Calculated properties

With DFT (r2SCAN), we obtain for AgAlTe2 (space group Pmn21) (-0.8% biaxial strain in the (100) plane) (remark: without LO-TO splitting) a highest-frequency Γ mode without LO–TO splitting of 362 cm^-1.

With hybrid DFT (HSE06), we obtain for Cd₂GeSc (space group P4/mmm) (remark: without LO-TO splitting) a highest-frequency Γ mode without LO–TO splitting of 214 cm^-1.